Calculated properties

HSE06 ΔSCF gives an N atom (bonded to 1 H at 1.02 Å and 2 Si at 1.71 to 1.76 Å; 3.2 Å from the defect's centre; 0.2 Å into the amorphous Si3N4 from the interface) at interstitial H (charge +1; 0.9 Å into the amorphous Si3N4 from the interface) in a stack of Si(001) with an overlayer of Si3N4 (remark: atoms' shifts narrowly missed their lab check; one small model of the interface; a bond of the stack has broken) a ΔBE(N 1s) vs. the interior mean of defect-free amorphous Si3N4 of 0.23 eV.
harmonic transition-state theory on optB88-vdW//rev-vdW-DF2 predicts that O2* → 2 O* on O-precovered Rh(111) (9.9 O/nm²) (supercell area of 1.01 nm²) (remark: the same calculation in rev-vdW-DF2 missed its lab check on clean surfaces' barriers; the layer rearranges into a higher form than its reference, and a lower one may exist; the search may have missed a lower arrangement of the layer) has a 300 °C reverse rate constant per site at unit coverages, log10(k/s⁻¹) of -5.1.
r2SCAN-D4/SMD//B3LYP-D4 predicts that the oxidation of the Si-Si bond in the silicon cluster model Si(SiH3)(OH)2-SiH3 by H2O2 in aqueous solution (4 more waters included explicitly, 1 mol dm⁻³ etchant, oxidation proceeds stepwise) (remark: this method missed its lab check) has a ΔGRC relative to isolated reactants (T = 25 °C) of 10.5 kJ/mol, a ΔG(INT) vs. separated reactants (adduct, 25 °C) of 58.9 kJ/mol, a Gibbs energy at 25 °C of the second activated complex (formation of Si–O, scission of Si–Si and O–O, transfer of hydrogen) taking the separated reactants as zero of 43.0 kJ/mol and a G_rel of the product complex (25 °C, reference: infinitely separated reactants) of -528.2 kJ/mol.
HSE06 predicts that the (Al(Si)–B(C)) defect complex in 4H-SiC (P63mc) (4H polytype, charge +1, spin 1/2, on the hexagonal site of Si and the quasi-cubic site of C, about Cs symmetry, nucleus: C with 4 Si at 1.87 to 1.90 Å, 3.13 Å from the atom with the most spin, mean of 2 alike) (remark: this charge is never the stable one; probably depends on the cell's size) has an isotropic HFCC for ¹³C of 5.36 MHz, a ¹³C anisotropic hyperfine parameter b (A∥ = a + 2b) of 7.32 MHz, a net unpaired spin inside the atomic Voronoi polyhedron of 0.065 electrons, a PAW-sphere s spin population of the atom of 0.002 electrons and a p-projected spin magnetization within the atom's PAW sphere of 0.040 electrons.
DD-PBE0 on HSE06 geometries predicts that the (Li(Al)–Zn(Al)) defect complex in 2H-AlN (charge -1, spin 1, about Cs symmetry, nucleus: N with 3 Al at 1.85 to 1.86 Å and 1 Zn at 2.04 Å, 5.19 Å from the atom with the most spin) has a ¹⁴N Fermi contact hyperfine constant of 3.64 MHz, a ¹⁴N dipolar HFCC A_dip (A∥ = A_iso + 2A_dip) of 2.25 MHz, a CQ(¹⁴N) of 1.01 MHz and a net unpaired spin inside the atomic Voronoi polyhedron of 0.084 electrons.
HSE06+D3(BJ)//r2SCAN+rVV10 predicts that a single Ta adatom on hydroxylated monoclinic HfO2(-111), with 2.3 terminal OH and 2.3 bridging OH per nm² (allowing chemical reaction with the surface) (remark: the same calculation in r2SCAN+rVV10 missed its lab check; may include a change of the surface itself; it reacts with the surface, and a lower structure may well be missing) has an energy gain on adsorption of an isolated atom, E(slab) + E(free atom) − E(adatom/slab) of 3.96 eV.
optB86b-vdW predicts that a PtSe2-supported ZrSSe layer (Se-Zr-S upward) in AbC BaC registry (stacking written from the bottom layer up, anion sites capitalized, lattice mismatch fully accommodated by strain) (remark: not checked against measurements) has a VB edge position relative to E_vac on the upper side of -5.711 eV and a conduction band minimum relative to the top vacuum level of -5.322 eV.
rev-vdW-DF2 gives C2H4 adsorbed on (110)-oriented, Al/Rh-terminated RhAl after prior adsorption of 4.0 Al(CH3) per nm² (supercell area of 1.01 nm²) (remark: the layer rearranges into a lower form than its reference) a net QTAIM charge on the adsorbate of -0.22 e, a work function shift upon adsorption of -0.19 eV and a maximum harmonic vibrational wavenumber of the adsorbate of 3080 cm⁻¹.
ωB97M-V//ωB97X-D3(BJ) gives the gas-phase dissociation MnCp(CO)(PF3)⁺ → Mn(CO)(PF3)⁺ + Cp (remark: not checked against measurements; a ground state's spin is unsure) a dissociation energy D_0 of 3.45 eV.
r²SCAN predicts that interstitial O in Ta2C (P-3m1) (another low site, O next to 6 Ta and 2 C, 2.17 Å from the nearest ideal Ta site) (remark: rough, from a coarse k-mesh) has a defect relaxation volume of 2.5 Å3.
HISS predicts that interstitial hydrogen in amorphous indium silicon zinc oxide (In:Si:Zn = 3:1:2) (sample #5 (145 atoms), Fermi level at the CBM, relative to ½H2) (remark: a learned potential made the glass; not checked against measurements) has a minimum formation energy among the sites for charge +1 of -0.89 eV and a formation energy at the most stable site in charge state -1 (hydride only at charge -1) of -0.03 eV.
r2SCAN+rVV10 on r2SCAN geometries predicts that cleavage on the (11-20) plane of Ti2AlC (P63/mmc) (MAX-phase structure, cut between atomic planes 1.53 Å apart, with Ti, Al and C outermost on both sides) (remark: not checked against measurements; r2SCAN probably overstates the clean faces' magnetism) has a rigid W_sep (both faces together, unrelaxed) of 5.89 J/m2 and a critical stress σc for rigid cleavage, estimated at the r²SCAN peak-stress opening of 36.6 GPa.